{"compound": "ordered Hf0.5Zr0.5O2", "space_group": "Pc, monoclinic", "system": "Y–Sc defect pair (Y_Zr–Sc_Hf), polar orthorhombic phase, Hf and Zr in alternate (001) planes, charge 0", "method": "r²SCAN", "remark": "such values missed their lab check", "ΔEB(O 1s) w.r.t. perfect bulk (initial-state approx., 1 atom, 1.1 Å from defect center) [eV]": -0.46, "ΔEB(O 1s) w.r.t. perfect bulk (initial-state approx., 1 atom, 1.7 Å from defect center) [eV]": 2.76, "ΔEB(O 1s) w.r.t. perfect bulk (initial-state approx., 1 atom, 1.8 Å from defect center) [eV]": 2.68, "ΔEB(O 1s) w.r.t. perfect bulk (initial-state approx., 1 atom, 2.7 Å from defect center) [eV]": -0.11, "initial-state O 1s ΔBE referenced to the defect-free host (1 atom, distance to defect center 2.8 Å, algebraic minimum over 2 nonequivalent sites at that distance) [eV]": -0.32, "O 1s BE shift vs. defect-free bulk in the initial-state approximation (single atom 2.8 Å from the defect centre, higher-valued of 2 environments at this distance) [eV]": -0.17}
{"compound": "α-cristobalite SiO2(101) with a single-silanol density of 4.9 nm⁻²", "system": "band of the O-H stretch of weakly hydrogen-bonded OH bonded to Si (the lower in wavenumber of 2 such; one mode per cell) at the reacting site before the step Zr-O-H* + HfCl4 → Zr-O-HfCl3* + HCl (earlier: ZrCl4 binds at O-H and loses Cl as HCl, then H2O replaces the grafted group's Cl with OH, releasing HCl (three times)), 1.6 nm² cell", "method": "r2SCAN+rVV10", "remark": "not checked against measurements", "infrared intensity I⊥ (per cell, field perpendicular to the surface plane) [km/mol]": 16}
{"compound": "(0001) facet of LaF3", "system": "ligand transfer F* + B(CH3)3 → CH3* + BF(CH3)2, which hands CH3 to a top La atom (originally bonded to 9 F), 1.33 nm² cell", "method": "transition-state theory on rev-vdW-DF2//r2SCAN+rVV10", "remark": "r2SCAN+rVV10 missed its lab check on barriers; a higher saddle may lie on the way; a lower path may exist; the barrier may be largely the molecule's release from another site; the products lie above the transition state; the saddle covers only a later part of the step", "base-10 logarithm of the forward rate per unoccupied site in s⁻¹, from the gas at 1 Torr, 150 °C": -16.7, "base-10 logarithm of the forward rate per unoccupied site in s⁻¹, from the gas at 1 Torr, 250 °C": -13.4, "base-10 logarithm of the forward rate per unoccupied site in s⁻¹, from the gas at 1 Torr, 350 °C": -11.2, "lg(k/s⁻¹) at 150 °C, reactant already adsorbed": -8.8, "lg(k/s⁻¹) at 250 °C, reactant already adsorbed": -4.5, "lg(k/s⁻¹) at 350 °C, reactant already adsorbed": -1.5}
{"compound": "NiSi", "space_group": "Pnma, orthorhombic", "system": "P on Si's site near Si on Ni's site", "method": "PBEsol + defect scattering theory", "remark": "not checked against measurements", "orientationally averaged specific residual resistivity (dilute limit) [μΩ cm per at.%]": 24.4}